DFT results

With rVV10, we obtain for BiSbSTeSe [Cm] a cell volume per atom of 30.1 Å^3/atom.